DFT results

Formula, Symmetry, Theory, Remark, Result
CaGaO(BO3), Ccc2, r²SCAN, without LO-TO splitting, highest zone-center phonon frequency 1364 cm⁻¹
NaPd3Tl4Pb, P6/mmm, r²SCAN, -, "highest vibration at Γ, without the longitudinal shift 194 cm⁻¹; lowest optical vibration 13 cm⁻¹; frequency of Na in step with its own copies 81 cm⁻¹"